Simulation summary

Q: What does revPBE give for Mn2Fe3 (100) [C2/m] (film thickness 10.4 Å) (remark: doubtful)?
A: The work function is 4.2 eV.

Q: What does AM05 give for GeSi2C2Sn [Cm]?
A: The DOS within ~0.4 eV of EF is 0.232 states/eV per atom.

Task: estimate the DFT (r2SCAN) result for spinel Y2CdSe4 [Fd-3m].
Answer: theoretical bandgap 1.1 eV

Q: What does DFT (PBE) give for a neutral Mo vacancy (next to 6 S) in Mo2S3Se [P-3m1] (36-atom cell, from the pure elements) (remark: doubtful: it includes the strain energy of another functional's geometry)?
A: The formation energy is 6.4 eV.

Q: What does DFT (PBE) give for the (110) surface of RuCuAl2 [P4/mmm] (4.3 Å film)?
A: The work function is 4.7 eV.

Task: estimate the DFT (PBEsol) result for a neutral Vac(As) center (next to 3 Ga and 1 In) in In3Ga2P3As2 [Cm] (periodic cell with 30 atoms).
Answer: theoretical gap between the highest occupied and lowest unoccupied levels 0.000 eV

Q: What does DFT (PBE) give for Nb [Im-3m]?
A: The a-axis length is 3.308 angstrom, the crystal density is 8.526 g cm⁻³, the mean nearest-neighbour distance is 2.865 angstrom and the average bond length from Nb to its 8 closest atoms is 2.865 angstrom.
When it is measured, a = 3.301 Å (cubic) and the density is 8.57 g/cm³ (bc cubic, 293 K).

Q: What does DFT (PBEsol) give for the (010) surface of ZrAs2 [Pnma] (3.6 Å film)?
A: The work function is 4.3 eV.

Q: What does DFT (r2SCAN) give for ilmenite-type zinc metagermanate?
A: The mean atomic volume is 10 A^3/atom.

Task: estimate the DFT (PBEsol) result for a neutral Vac(Ti) center in rutile (titanium dioxide) (periodic cell with 24 atoms) (remark: doubtful: the moment doesn't fit the electron count, so bands are partly filled on this k-mesh).
Answer: total spin moment ms of the cell 2.2 Bohr magnetons and largest single-site spin moment (m_max) 0.294 Bohr magnetons

Task: estimate the DFT (PBEsol) result for Cd substituting for Sn (site 2 of 2) in Ni3Cu3Sn2 [Pm] (12.5% Cd).
Answer: DOS within ~0.4 eV of EF 0.527 states/eV per atom

Task: estimate the DFT (PBEsol) result for ordered Si0.5Ge0.5 (010) [Imm2] (d_slab = 6.5 Å, hydrogen termination).
Answer: VBM depth below vacuum 4.6 eV

Q: What does rev-vdW-DF2 give for a Sb(S) center (site 1 of 4) in TaMoS4 [P-3m1] (1 of 24 replaced) (remark: doubtful: it includes the strain energy of another functional's geometry)?
A: The substitution energy E_sub is 2.6 eV.

Task: estimate the RPBE result for a neutral N vacancy (next to 3 Cr and 3 W) in W2MoCrN4 [Cm] (24-atom cell) (remark: doubtful).
Answer: DOS within ~0.4 eV of EF 0.514 states/eV per atom

Task: estimate the PBE+D3(BJ) result for CuPt-ordered GaP0.5As0.5 [R3m].
Answer: theoretical lowest direct band-gap energy E_dir 0.763 eV
In experiments on GaP0.5As0.5 (alloy, F-43m), the smallest direct gap is 2.04 eV (polycrystal, 1e+17 carriers per cm³, 300 K, electroreflectance).

Q: What does DFT (PBE) give for a neutral Vac(Mo) center in ordered W0.5Mo0.5N [Pmm2] (periodic cell with 32 atoms)?
A: The average outward relaxation of the first-neighbor shell around the defect is 0.036 angstrom and the largest displacement of a host atom is 0.099 angstrom.